{"compound": "orthorhombic Mg₂CdS₃ (magnesium cadmium sulfide)", "space_group": "Fdd2", "method": "hybrid DFT (HSE06)", "atomic volume [Å³/atom]": 23.6}
{"compound": "rhombohedral Ca₄Ag₂AuBi intermetallic", "space_group": "R-3m", "method": "SOGGA", "atomic volume [Å³/atom]": 24.9}
{"compound": "CdZnTe2", "space_group": "P3m1", "method": "MACE-MPA-0 (machine-learned potential)", "atomic volume [Å³/atom]": 33.2}
{"compound": "monoclinic La₂NiAgZn intermetallic", "space_group": "P2₁/m", "method": "r²SCAN+rVV10", "atomic volume [Å³/atom]": 23.1}
{"compound": "orthorhombic MnCo₅ intermetallic", "space_group": "Amm2", "method": "DFT (PBEsol)", "remark": "doubtful", "atomic volume [Å³/atom]": 10.2}
{"compound": "hexagonal Y₆AlSb₂ (yttrium aluminum antimonide)", "space_group": "P-62m", "method": "DFT (r2SCAN)", "atomic volume [Å³/atom]": 28.5}
{"compound": "orthorhombic Ni₈ZnSi₂ (nickel zinc silicide)", "space_group": "Immm", "method": "PET-OMAD-S (machine-learned potential)", "atomic volume [Å³/atom]": 10.9}
{"compound": "orthorhombic Pt₂CuAl intermetallic", "space_group": "Pmmm", "method": "HSEsol", "atomic volume [Å³/atom]": 13.4}